monoclinic Ni2PdSe2 (C2/m), Mg-for-Ni substitution, 1 out of 16 by r2SCAN => substitution energy -1.2 eV
monoclinic LaBa3O4(010) surface (C2/m), film 9.4 angstroms in thickness by HISS => work function 2.5 eV
monoclinic CuYS2 (P21/c), neutral H at an interstitial site, 32-atom supercell by DD-r2SCANH => calculated widest gap near the Fermi level 1.286 eV, calculated gap between filled and empty levels 0.951 eV, net spin moment of the cell 1 μB, largest spin moment on one atom 0.206 μB
orthorhombic AgAu2Pd5 (Pbam), neutral Ag-on-Au antisite defect, 32-atom supercell, referenced to the pure elements by WC (remark: doubtful: it includes the strain energy of another functional's geometry) => formation energy 0.1 eV
RhSbSe4 (C2/m), sheet, 1 layer by rVV10 => ionization potential 5.7 eV
triclinic Al7Ag4Ca3 (P-1), neutral O at an interstitial site, 28-atom supercell, referenced to the pure elements by r2SCAN+rVV10 (remark: doubtful: it includes the strain energy of another functional's geometry) => formation energy -4.0 eV
monoclinic GaZnFe4(110) surface (C2/m), film 14.0 angstroms in thickness by BEEF-vdW (remark: doubtful) => spin polarisation near the Fermi level -25.91 %
rhombohedral Al4B3P3As4 (R3m), neutral vacant P site (site 1 of 3), 56-atom supercell by HSE06 => calculated gap between filled and empty levels 0.000 eV
cubic TiNaCs2Cl6 (Fm-3m) by LDA => density of states within about 0.2 eV of the Fermi level 0.741 states/eV per atom, spin polarisation near the Fermi level 100 %, largest spin moment on one atom 0.890 μB
orthorhombic FeMn3Nb4 (Pmmm), neutral vacant Mn site (site 1 of 2), 32-atom supercell, referenced to the pure elements by PBEsol => formation energy 1.5 eV
tetragonal Pd8Mo (I4/mmm) by HSE06 (remark: doubtful: it includes the strain energy of another functional's geometry) => formation energy -0.1 eV per atom
hexagonal GaCuMn(11-20) surface (P63/mmc), film 8.2 angstroms in thickness by LDA => work function 4.9 eV
rhombohedral Cu(0001) surface (R-3m), film 12.4 angstroms in thickness by r2SCAN (remark: doubtful: the k-mesh, or the interpolation on it, may be too coarse) => work function 5.0 eV [measured: Cu (Fm-3m): work function = 4.46 eV (mean of literature values, contact potential)]
Ti2Au2C (R-3m), (10-11) surface, 5.2 Å film by HSE06 (remark: doubtful: it includes the strain energy of another functional's geometry) => surface energy 1.6 J/m²
trigonal Rh9TaPu2(0001) surface (P-3m1), film 20.4 angstroms in thickness by r2SCAN => mean distance to the nearest neighbour 2.729 Å, distance between the film's outermost nuclei 18.43 Å, shortest distance between two atoms 2.661 Å
orthorhombic AlCsCl4 (Pnma), Te-for-Cl substitution (site 1 of 3), 1 out of 32 by HSE06 => lattice constant a 11.90 Å, lattice constant b 7.283 Å, lattice constant c 9.834 Å, mean distance from the doped site to its nearest neighbour 2.576 Å, change in volume per atom 2.343 %
tetragonal ZnMnLa2N (P4/mmm), neutral vacant La site, 30-atom supercell by r2SCAN => density of states within about 0.4 eV of the Fermi level 0.591 states/eV per atom, net spin moment of the cell 0.000 μB, largest spin moment on one atom 3.198 μB
hexagonal ordered Ta0.5Nb0.5N(11-20) surface (P-6m2), film 5.9 angstroms in thickness by r2SCAN => density of states within about 0.2 eV of the Fermi level 0.583 states/eV per atom
monoclinic TlRbS(110) surface (C2/m), film 12.6 angstroms in thickness by r2SCAN => ionization potential 3.8 eV
GaNi2Y, (11-20) slab, film thickness ~12 Å, plane indexed on the ordered lattice by HSE06 => work function 4.1 eV
hexagonal Rh6LaGe4 (P-6m2) by LDA => density of states within about 0.4 eV of the Fermi level 0.420 states/eV per atom
Ag11AuAlSn3 (P4/mmm) by r2SCAN => lattice constant a 4.159 Å, lattice constant c 16.90 Å
tetragonal MoTa7(100) surface (I4/mmm), film 9.2 angstroms in thickness by r2SCAN (remark: doubtful) => density of states within about 0.2 eV of the Fermi level 1.051 states/eV per atom
trigonal Sn2InAg5Au4 (P3m1), neutral vacant Au site (site 1 of 4), 48-atom supercell by r2SCAN => mean outward shift of the defect site's first shell of neighbours -0.056 Å, largest shift of a host atom 0.127 Å